According to HSE06 (partly with r2SCAN force constants) + T-matrix and Boltzmann transport, Ga on Zr's site in monoclinic ZrO2 (space group P21/c) (charge -1, no free-carrier scattering, 1e20 defects/cm³) (remark: the same calculation in r2SCAN missed its lab check on dopants that give free carriers; the defect's scattering is probably a little low; the host's anharmonic force constants fit less well than usual) has a mean phonon-defect scattering rate τ⁻¹ at 1.5 THz from the force-constant perturbation VK alone of 2.5 ns⁻¹, a mean phonon-defect scattering rate τ⁻¹ at 2 THz from the force-constant perturbation VK alone of 12 ns⁻¹ and a mean phonon-defect scattering rate τ⁻¹ at 4 THz from the force-constant perturbation VK alone of 98 ns⁻¹. According to DFT (r2SCAN), a tin atom occupying a silicon lattice site next to an oxygen interstitial in α-quartz silicon(IV) oxide (lowest-energy configuration for each charge state) (remark: not checked against measurements) has a relaxation volume (charge state +1, electron reservoir at the VBM) of 24.9 Å^3 and a relaxation volume (charge state +1, electron reservoir at the CBM) of 39.8 Å^3. According to DD-RSH-CAM, argon at an interstitial site in rhombohedral yttrium oxide fluoride (space group No. 166) (remark: a lower state may be missing; the carriers may be the host's own; a charge may not be stable; the host's gap may be too wide; this method missed its lab check) has a (+/0) thermodynamic transition level above the valence band edge of 2.05 eV, a (+/0) thermodynamic transition level below the conduction band edge of 6.47 eV, a (0/2-) thermodynamic transition level above the valence band edge of 7.76 eV and a (0/2-) thermodynamic transition level below the conduction band edge of 0.77 eV. At the optB88-vdW on rev-vdW-DF2 geometries level, an ordered monolayer of the thiol C11H22S (R-SH → RS* + ½ H2, R = undec-10-enyl) on bare Rh(111) substrate (surface density 5.36 molecules per nm², 1 in each cell) (remark: not checked against measurements) shows a reaction energy per molecule relative to the uncoated surface and gas-phase molecules (negative = favorable) of -2.91 eV. According to RPBE on r2SCAN geometries, Ge in solid solution in cubic zirconium(IV) carbide (space group No. 225) (element-rich limits at μi = μi(pure element) or where a vacancy formation energy reaches zero, other compounds neglected) (remark: the same calculation in r2SCAN missed its lab check) has an activation energy for C-vacancy-mediated diffusion at equilibrium under Zr-rich conditions, referenced to the most stable site of 2.62 eV and an equilibrium Ea for C-vacancy-assisted diffusion from the ground-state site, C-rich of 3.50 eV. At the harmonic transition-state theory on RPBE//rev-vdW-DF2 level, the surface reaction Ru(cyclo[CH2CHCHCHCHCH])(C6H6)(ads) → Ru(C6H6)(ads) + cyclo[CH2CHCHCHCHCH](ads) on RuAl(110) with Al/Ru termination (remark: an adsorbate's ring lies on the surface, and has nearly left its metal) shows a log10 of the rate constant of the forward reaction in s⁻¹ at 200 °C of 10.0, a log10 of the rate constant of the forward reaction in s⁻¹ at 300 °C of 10.5 and a log10 of the rate constant of the forward reaction in s⁻¹ at 400 °C of 11.0. According to binary-encounter-Bethe (BEB) theory on G0W0 levels//ωB97X-D3(BJ), gaseous Co(MeCp)(C4H6) (name: (butadiene)(methylcyclopentadienyl)cobalt) (remark: not checked against measurements) has a maximum of the total ionization cross section σ_ion(E) for electron collisions of 29.8 Å² and a peak position of the electron-impact ionization cross section of 78 eV. At the PBEsol on r2SCAN+rVV10 geometries level, a substrate-free ZrO2 film 6 cation layers thick, cut parallel to the (-111) plane of the monoclinic P21/c crystal (no adsorbates, 1 Ta substituting for Zr and 1 N substituting for O per 44 Å² supercell, dopants in the second cation plane) (remark: the same calculation in r2SCAN+rVV10 missed its lab check) shows a ΔE_seg from the slab center, negative if favorable of -0.204 eV per Ta. At the DFT-LDA level, a bilayer of PtSSe (Se-Pt-S from the bottom) on PtSSe (S-Pt-Se from the bottom) in AbC AbC stacking (stacking written from the bottom layer up, anion sites capitalized) (remark: not checked against measurements) shows a VBM relative to the vacuum level above of -5.811 eV and a conduction-band minimum (CBM) measured from the upper-surface vacuum level of -5.261 eV. According to hybrid DFT (HSE06), a hafnium atom occupying an aluminum lattice site next to a nitrogen interstitial in aluminium nitride (charge state +1, total spin 1/2, approximate point group C1) has a total spin-up minus spin-down population of the Al atoms of 0.07 electrons, a total spin-up minus spin-down population of the Hf atoms of -0.01 electrons and a total spin-up minus spin-down population of the N atoms of 0.95 electrons. At the DFT (r2SCAN) level, a threefold-coordinated Ga with a dangling bond, bonded to two As and one O, near the interface of Al2O3 on the cation-terminated In0.5Ga0.5As(001) surface (0.5 Å into the In0.5Ga0.5As from interface 2, the lower cation-terminated (001) face of In0.5Ga0.5As against Al2O3, total charge 0, reaction: Ga-H + HCl → Ga-Cl + H2) (remark: one path at one site in one model; not checked against measurements) shows a reaction energy referenced to isolated reactants, with the products fully separated of -1.10 eV. According to r2SCAN+rVV10, a substrate-free ZrO2 film 6 cation layers thick, cut parallel to the (-111) plane of the monoclinic P21/c crystal (Ba-doped at the slab center, 1 Ba on Zr sites and 1 oxygen vacancy per 44 Å², unpassivated) (remark: not checked against measurements) has a solution energy per barium atom from rock-salt BaO, releasing monoclinic ZrO2 of 1.789 eV per Ba and an absolute change in vacuum-level offset upon doping of 0.25 eV. According to HISS, interstitial O near the interface of amorphous HfO2 on amorphous In3GaZn2O8 (5.4 Å into the amorphous In3GaZn2O8 from interface 2, bonded to 2 O at charge +2, bonded to 2 In + 1 Zn at charge -2, Fermi level at the VBM of amorphous In3GaZn2O8, against O2 molecules) (remark: one site in one model; not checked against measurements) has a formation energy for a defect charge of 0 of 1.07 eV. At the HISS level, Sn on Si's site near the interface of SiO2 on Si0.75Ge0.25(001) strained to Si (4-coordinated site (all O) in amorphous SiO2, 1.1 Å away from interface 1) (remark: one site in one model; a metastable level in HSE06; the same calculation in HSE06 missed its lab check) shows a trap energy ET − EV for the -1/-2 transition, with respect to the Si0.75Ge0.25 valence band of 1.00 eV. According to r2SCAN ΔSCF on r2SCAN+rVV10 geometries, a surface Hf atom (bonded to 5 O and F; 4.0 Å below the adsorbate-free surface's top heavy atom) beside reacted SiCl4 (split into Cl3Si (on O) and Cl (on Hf)) on amorphous HfO2 surface with F at an areal density of 6.7 atoms/nm² (surface coverage 0.84 nm⁻²) (remark: its lab check passed, but had no case like this; one small patch, and a learned potential made the glass; the surface is metastable, as it has a lower form; its calibration, in a metal, may not carry over; other products may be lower; less sure for a transition metal in a compound) has a Hf 4f7/2 BE (vs. E_vac of the adsorbate-free surface, one-point calibration to experiment) of 22.53 eV. At the DFT (r2SCAN) level, Pd on Ti's site in tetragonal SrTiO3 (space group I4/mcm) (net spin 0 μB at charge 0 and 1 μB at charge -1) (remark: depends on the cell's size; may include a distortion of the host itself; this method missed its lab check) shows a (0/-) thermodynamic transition level above the valence band edge of 1.78 eV and a (0/-) thermodynamic transition level below the conduction band edge of 0.52 eV. According to hybrid DFT (HSE06), N on O's site near the interface of amorphous HfO2 on amorphous InGaZn4O7 (4.0 Å into the amorphous InGaZn4O7 from interface 2, at a site bonded to 1 Ga + 2 Zn) (remark: one site in one model; a metastable level; the glass itself may hold the carrier; not converged with the cell's size; this method missed its lab check; includes rebonding) has an ε_vert(+1→+2) − E_VBM(a-InGaZn4O7) of 0.32 eV, an E(q = +2, geometry of q = +1) − E(q = +2, relaxed geometry) of 1.88 eV and a mass-weighted displacement ΔQ between charge states +2 and +1 of 13.8 amu^½ Å. According to DFT (r2SCAN), a Zn atom (bonded to 4 O; 3.89 Å from the defect) at an O vacancy holding one H (charge +1; as H on metal; the missing O was bonded to 2 In and 2 Zn; nearest metals Zn at 1.9 Å, In at 2.0 Å, Zn at 2.3 Å, In at 2.4 Å and Ga at 3.4 Å) in InGaZnO4 quenched into the amorphous state at 3 K ps⁻¹ (remark: not checked against measurements; a learned potential made the glass; without the cell's charged background, about 0.2 eV higher per unit of positive charge; with the core hole its sign may differ) has an initial-state zinc 1s core-electron binding energy minus its mean value in the film without defects of 0.44 eV and a defect-induced initial-state shift in the Zn 1s binding energy of the same atom of 0.18 eV. At the DFT (r2SCAN) level, In migration by the vacancy mechanism in RuTi (space group Pm-3m) (on Ru's site, paired with a vacancy of Ru) (remark: a structure wasn't relaxed in its final electronic state) shows an indium Bader net charge in the minimum-energy state of -0.53 e, an In magnetic moment in the lowest-energy configuration of 0 Bohr magnetons, a ground-state relaxation volume of 3.7 Å^3, a minimum In-Ti distance in the ground state of 2.73 Å and a minimum In-Ru distance in the ground state of 3.03 Å. According to DFT (r2SCAN), an yttrium atom occupying a calcium lattice site next to a vacancy on the fluorine sublattice in cubic calcium difluoride (space group No. 225) (lowest-energy configuration for each charge state) (remark: the supercell may bias an open shell's anisotropy; not checked against measurements) has a minimum dE_f/dε over defect orientations for biaxial tensile strain in the (001) plane, q = -1, EF at the VBM of -74 meV/%, a largest (most positive) strain derivative of the formation energy among defect orientations, (001) biaxial tension, charge state -1, Fermi level at the valence band maximum of -67 meV/%, a lowest slope of formation energy vs. tensile strain among defect orientations, uniaxial stress along [110], charge -1, Fermi level at the valence band maximum of -20 meV/% and a strain coefficient of the formation energy (tension positive) for uniaxial loading along [110] with free lateral relaxation, most positive over orientations, charge -1, Fermi level at EV of -16 meV/%. At the HSE06 ΔSCF on r2SCAN+rVV10 geometries level, an N atom (in NH4, which has no bond to the surface; bonded to 4 H; donating 3 H bonds to S) of reacted NH3 (turned into NH4 (with H from the slab, with no bond to the surface)) on zb-ZnS(110) with one H2S per outermost Zn, 1/3 dissociated into SH + H (surface coverage 0.82 nm⁻²) (remark: its lab check passed, but had no case like this; the surface is metastable, as it has a lower form; other products may be lower) shows a N 1s BE (vs. E_vac of the adsorbate-free surface, one-point calibration to experiment) of 407.21 eV. According to DFT (r2SCAN), an In atom (bonded to 5 O; to 6 O without the defect; 2.68 Å from the defect) at interstitial H (charge -1; as H on metal; nearest metals In at 1.7 Å, Ga at 2.6 Å, In at 2.7 Å, Ga at 2.8 Å and Zn at 2.8 Å) in amorphous In-Ga-Zn oxide (In:Ga:Zn = 1:4:1) (remark: such values missed their lab check, which had only other elements; a learned potential made the glass; usually not the lowest form at this charge) has a quadrupole coupling constant C_Q of ¹¹⁵In of -115 MHz and an EFG asymmetry parameter η of 0.72. According to r2SCAN ΔSCF on r2SCAN+rVV10 geometries, a surface Cu atom (bonded to 7 Cu, and to Si of the adsorbate; level with the adsorbate-free surface's top heavy atom; one of 2 alike) beside the adsorbed product of the step SiH2Cl2 → SiH2Cl* + Cl* on adsorbate-free Cu(110) (surface coverage 0.93 nm⁻²) (remark: its lab check passed, but had no case like this; the product may have lower forms) has a Cu 2p3/2 binding energy (referenced to the Fermi level, calibrated to one measured line) of 932.59 eV, a Cu 2p3/2 CLS relative to the substrate component of -0.21 eV, a ΔBE_initial(Cu 2p3/2) vs. substrate peak of -0.48 eV and a relaxation contribution to the Cu 2p3/2 chemical shift with respect to the substrate peak of 0.27 eV. At the r2SCAN+rVV10//rev-vdW-DF2 level, the surface step (CH3)2NNH2* → N(CH3)2* + NH2* on Mo (110) precovered by 2.3 (EtCp) per nm² (lateral cell area: 1.75 nm²) (remark: the same calculation in rev-vdW-DF2 missed its lab check on clean surfaces' barriers) shows an activation energy from the adsorbed reactant of 0.47 eV.